| Compound | Space group | Case | Method | E_vac − E_VBM [eV] |
|---|---|---|---|---|
| GeSiCSn | P3m1 | (11-20) surface, 3.7 Å film | PBE+D3(BJ) | 4.75 |